Within DFT (r2SCAN), Cs₃AuO (cesium auride oxide) (space group P6₃/mmc, hexagonal) is found to have a formation energy per atom of -0.85 eV per atom.